single H substituting for one O in amorphous Ga–Zn oxide of composition Ga:Zn = 5:1, Fermi level at the conduction band minimum (CBM), statistics over 24 possible electron trap sites; DFT-HSE06 (remark: a learned potential made the glass; not checked against measurements); share of sites whose stable charge is -1: 38 %